According to HSE06-D3(BJ)//r²SCAN+rVV10, the etch step (*O)Si(CH3)3 + HF(g) + NH3(g) → *OH + NH3(g) + SiF(CH3)3(g) (HF breaking the last Si-O back bond, with NH3 as the proton's relay) on α-cristobalite SiO<sub>2</sub>(101) slab terminated by 4.9 single Si–OH groups per nm² of surface (1.63 nm² cell) (remark: not checked against measurements; other bonds change too) has a ΣE(isolated products) − ΣE(isolated reactants) of 0.05 eV, a ΔE<sub>rxn</sub> from isolated reactants to adsorbed products (before desorption) of -1.16 eV and an energy cost of releasing both volatile products from the surface into the gas phase of 1.21 eV.
According to rev-vdW-DF2, the Al(C2H5)3* + TiI4* ⟶ Al(C2H5)3I* + TiI3* step at the Al-terminated γ-TiAl (110) slab (remark: this method puts whole depositions too far uphill; an adsorbed state has a lower form, perhaps behind a barrier) has a ΔE of reaction with adsorbates at infinite separation of -1.26 eV.
At the RPBE//r²SCAN+rVV10 level, the reaction SiMe2(C2H4CF3)(NMe2) → SiMe2(C2H4CF3)* + NMe2* (SiMe2(C2H4CF3)(NMe2) = (dimethylamino)dimethyl(3,3,3-trifluoropropyl)silane) on pristine Ru(0001) (1.01 nm² cell) (remark: not checked against measurements) shows a ΔE, separated reactants → adsorbed products, annealed surface of 0.49 eV.
At the RPBE//rev-vdW-DF2 level, cleavage of iodine from surface-bound SiFI3, with SiFI2 and I both staying adsorbed, on tetragonal MoSi2(112) terminated by silicon (remark: not checked against measurements; an adsorbate has partly split) shows a ΔE of reaction with adsorbates at infinite separation of -0.53 eV.